| Formula | Space group | System | Theory | Result |
|---|---|---|---|---|
| zirconium carbosulfide MAX phase | - | wavelength: 633, thickness: 10 | DFT (PBEsol) | volume-normalized absorption cross-section of a small spherical particle in water, averaged over λ = 400–700 nm 19.5 μm² per μm³; volume-normalized absorption cross-section of a small spherical particle in water, averaged over λ = 700–1350 nm 5.6 μm² per μm³; average interband ε<sub>2</sub> from 800 to 2500 nm 36.3 |
| Ho-Mn compound HoMn<sub>2</sub> | P6<sub>3</sub>/mmc | - | DFT (r2SCAN) | volume-normalized absorption cross-section of a small spherical particle in water, averaged over λ = 400–700 nm 18.9 μm² per μm³ |
| Cu<sub>2</sub>ZnGeTe<sub>3</sub>S | Cm | - | r2SCAN+rVV10 | volume-normalized absorption cross-section of a small spherical particle in water, averaged over λ = 400–700 nm 7.2 μm² per μm³ |
| In3Se4 | R-3m | wavelength: 633, thickness: 10 | DFT (PBEsol) | volume-normalized absorption cross-section of a small spherical particle in water, averaged over λ = 400–700 nm 8.2 μm² per μm³; volume-normalized absorption cross-section of a small spherical particle in water, averaged over λ = 700–1350 nm 8.68 μm² per μm³; average interband ε<sub>2</sub> from 800 to 2500 nm 7.0 |
| antiperovskite Mn<sub>3</sub>RhN | Pm-3m | - | DFT (r2SCAN) | volume-normalized absorption cross-section of a small spherical particle in water, averaged over λ = 400–700 nm 13.7 μm² per μm³ |
| Y-Co-Ga compound YCoGa<sub>2</sub> | Cmmm | - | DFT (r2SCAN) | volume-normalized absorption cross-section of a small spherical particle in water, averaged over λ = 400–700 nm 24.2 μm² per μm³ |
| Ti-Ta-Nb compound TiTa<sub>2</sub>Nb<sub>2</sub> | C2/m | wavelength: 633, thickness: 10 | DFT (PBEsol) | volume-normalized absorption cross-section of a small spherical particle in water, averaged over λ = 400–700 nm 14.8 μm² per μm³; volume-normalized absorption cross-section of a small spherical particle in water, averaged over λ = 700–1350 nm 3.6 μm² per μm³; average interband ε<sub>2</sub> from 800 to 2500 nm 45.9 |
| SrLa3Te4 | Cmmm | wavelength: 633, thickness: 10 | DFT (PBEsol) | volume-normalized absorption cross-section of a small spherical particle in water, averaged over λ = 400–700 nm 10.9 μm² per μm³; volume-normalized absorption cross-section of a small spherical particle in water, averaged over λ = 700–1350 nm 21.1 μm² per μm³; average interband ε<sub>2</sub> from 800 to 2500 nm 3.3 |
| Tm-Ni-Pb compound Tm<sub>6</sub>Ni<sub>2</sub>Pb | Immm | wavelength: 430, thickness: 10 | DFT (r2SCAN) | volume-normalized absorption cross-section of a small spherical particle in water, averaged over λ = 400–700 nm 16.6 μm² per μm³; volume-normalized absorption cross-section of a small spherical particle in water, averaged over λ = 700–1350 nm 5.5 μm² per μm³; average interband ε<sub>2</sub> from 800 to 2500 nm 37.5 |
| Pr-Y-Zn compound PrY<sub>3</sub>Zn<sub>2</sub> | P4/mmm | - | DFT (r2SCAN) | volume-normalized absorption cross-section of a small spherical particle in water, averaged over λ = 400–700 nm 17.9 μm² per μm³ |
| zirconium sulfide (Zr<sub>3</sub>S) | Cmcm | wavelength: 633, thickness: 10 | DFT (PBEsol) | volume-normalized absorption cross-section of a small spherical particle in water, averaged over λ = 400–700 nm 13.0 μm² per μm³; volume-normalized absorption cross-section of a small spherical particle in water, averaged over λ = 700–1350 nm 3.9 μm² per μm³; average interband ε<sub>2</sub> from 800 to 2500 nm 45.9 |
| B2 CoGa | - | - | DFT (r2SCAN) | volume-normalized absorption cross-section of a small spherical particle in water, averaged over λ = 400–700 nm 18.7 μm² per μm³ |
| Ta-Nb-Rh compound Ta<sub>6</sub>Nb<sub>5</sub>Rh | Immm | wavelength: 633, thickness: 10 | DFT (PBEsol) | volume-normalized absorption cross-section of a small spherical particle in water, averaged over λ = 400–700 nm 12.8 μm² per μm³; volume-normalized absorption cross-section of a small spherical particle in water, averaged over λ = 700–1350 nm 3.5 μm² per μm³; average interband ε<sub>2</sub> from 800 to 2500 nm 46.5 |
| vanadium aluminum boride (V<sub>2</sub>AlB<sub>6</sub>) | P6/mmm | wavelength: 633, thickness: 10 | DFT (PBEsol) | volume-normalized absorption cross-section of a small spherical particle in water, averaged over λ = 400–700 nm 18.4 μm² per μm³; volume-normalized absorption cross-section of a small spherical particle in water, averaged over λ = 700–1350 nm 4.1 μm² per μm³; average interband ε<sub>2</sub> from 800 to 2500 nm 47.6 |
| Nd-Zn compound Nd<sub>6</sub>Zn<sub>5</sub> | I4/mmm | wavelength: 633, thickness: 10 | DFT (PBEsol) | volume-normalized absorption cross-section of a small spherical particle in water, averaged over λ = 400–700 nm 15.3 μm² per μm³; volume-normalized absorption cross-section of a small spherical particle in water, averaged over λ = 700–1350 nm 4.8 μm² per μm³; average interband ε<sub>2</sub> from 800 to 2500 nm 40.6 |